DFT results

compound & space group & method & onset of direct absorption at 1 per μm [eV] & theoretical onset above band gap [eV] & onset of direct absorption at 10 per μm [eV] & direct absorption at 589 nm [per μm] & efficiency of an ideal solar cell 0.5 μm thick by direct absorption [%] \\
\hline
monoclinic KRbCs2F4 & P2/m & r²SCAN shifted to the HSE06 gap & 7.75 & 0.27 & 8.47 & 0.00 & 0.0 \\
rhombohedral Tl4LiNa3Br8 & R-3m & r²SCAN+rVV10 shifted to the HSE06 gap & 3.95 & 0.72 & 4.43 & 0.00 & 0.1 \\
La2WO4(TeO3)2 & C2/c & r²SCAN shifted to the HSE06 gap & 4.87 & 0.04 & 5.03 & 0.00 & 0.0 \\
C6H12N2O3 & P-1 & r²SCAN+rVV10 shifted to the HSE06 gap & 6.21 & 0.09 & 6.28 & 0.00 & 0.0 \\
hexagonal Fe2BP3O12 & P63/m & r²SCAN+U shifted to the HSE06 gap & 4.15 & 0.04 & 4.21 & 0.00 & 0.0 \\
rhombohedral NpLi2KI6 & R3 & r²SCAN+rVV10 shifted to the HSE06 gap & 4.58 & 1.00 & 4.71 & 0.00 & 0.3 \\
triclinic VP2O7 & P-1 & r²SCAN+U shifted to the HSE06 gap & 2.79 & 0.08 & 3.00 & 0.00 & 6.1 \\
monoclinic PtZnCl6 & C2 & r²SCAN+rVV10 shifted to the HSE06 gap & 3.46 & 0.30 & 3.65 & 0.00 & 1.4 \\
monoclinic C10H8O6Pb & C2/c & r²SCAN+rVV10 shifted to the HSE06 gap & 5.24 & 0.11 & 5.28 & 0.00 & 0.0 \\
Mn3O2F4 & P42/mnm & r²SCAN+U shifted to the HSE06 gap & 3.13 & 0.00 & 3.26 & 0.00 & 2.8 \\
K2ZnP2O7 & P42/mnm & r²SCAN shifted to the HSE06 gap & 6.94 & 0.68 & 7.91 & 0.00 & 0.0 \\
orthorhombic La2CN3Cl & Cmmm & r²SCAN shifted to the HSE06 gap & 3.54 & 0.80 & 4.33 & 0.00 & 0.8 \\
rhombohedral CaGeO3 & R-3 & r²SCAN shifted to the HSE06 gap & 6.16 & 0.38 & 6.56 & 0.00 & 0.0 \\
orthorhombic AlPoCl & Pnnm & r²SCAN+rVV10 shifted to the HSE06 gap & 3.06 & 0.04 & 3.64 & 0.00 & 3.8 \\
monoclinic InN3O9 & Cc & r²SCAN shifted to the HSE06 gap & 5.45 & 0.15 & 6.49 & 0.00 & 0.0 \\
trigonal K3TlSe2O6 & P-3 & r²SCAN shifted to the HSE06 gap + SOC & 4.09 & 0.21 & 4.78 & 0.00 & 0.0 \\
monoclinic MoNa3KO5 & C2/m & r²SCAN shifted to the HSE06 gap & 4.52 & 0.01 & 4.79 & 0.00 & 0.0 \\
C6H18N2O6S2Zn & C2/c & r²SCAN+rVV10 shifted to the HSE06 gap & 6.44 & 0.10 & 6.52 & 0.00 & 0.0 \\
tetragonal Pd2BaO3 & I41/amd & r²SCAN shifted to the HSE06 gap & 3.03 & 0.27 & 3.34 & 0.00 & 3.6 \\
monoclinic HgKCl3 & C2/m & r²SCAN+rVV10 shifted to the HSE06 gap & 4.00 & 0.04 & 4.52 & 0.00 & 0.0 \\
Na5AgO4 & C2/m & r²SCAN shifted to the HSE06 gap & 2.99 & 0.22 & 3.32 & 0.00 & 4.5 \\
monoclinic KRbSiSeS2 & C2/m & r²SCAN+rVV10 shifted to the HSE06 gap & 4.12 & 0.60 & 4.68 & 0.00 & 0.1 \\
rhombohedral GdRbO2 & R-3m & r²SCAN shifted to the HSE06 gap & 5.14 & 0.18 & 5.44 & 0.00 & 0.0 \\
tetragonal ZrHfSi2O8 & I-4m2 & r²SCAN shifted to the HSE06 gap & 6.93 & 0.39 & 7.01 & 0.00 & 0.0 \\